compound, space group, case, functional, result
MgWRh6, No. 123, "neutral interstitial carbon atom, 32-atom supercell", DFT-HSE06, density of states within about 0.4 eV of the Fermi energy 0.460 states/eV per atom
TaNb2Mo5(100) slab, No. 139, d_slab = 9.0 Å, r2SCAN+SOC, WF 4.48 eV